The (201) surface of Fe2CoB2 (space group P4/mbm) was studied in RPBE (remark: on (201), S next to Co and Fe, H to Fe, at a higher saddle than the lowest, with the bond at 1.56 Å), where its transition-state energy E_TS for dissociative adsorption of H₂S with the RPBE functional equals 0.07 eV.